Simulation summary

3C-SiC (space group F-43m), vacancy of C next to interstitial H
functional: DFT-HSE06
(0/+1) CTL above the VBM: 2.06 eV
(0/+1) CTL below the CBM: 0.17 eV